PtYSi2 (Immm) by r²SCAN => mean Bader charge (Y) 1.73 e, mean Bader charge (Pt) -2.01 e, mean Bader charge (Si) 0.14 e
RhNiSc4 (C2/c) by r²SCAN => computed band gap 0.0 eV
ZnAgY (P63/mmc) by r²SCAN => plasma frequency 5.15 eV, rms Fermi velocity 5.17 ×10⁵ m/s, resistivity times mean free path 10.6 ×10⁻¹⁶ Ω m², lowest plasma frequency 5.09 eV, highest plasma frequency 5.19 eV, resistivity times mean free path along best axis 10.1 ×10⁻¹⁶ Ω m²
Al6Ca4O12Te (I-43m) by r²SCAN => electrons per atom (filled shells, Te 5p) 5.3, band centre from the valence band top (filled shells, Te 5p) -0.06 eV